Simulation summary

Si: silicon with 1 C, 1 F and 1 H added, and 2 Si removed, structure 0548ed / PBEsol / total energy change from the initial state -0.47 eV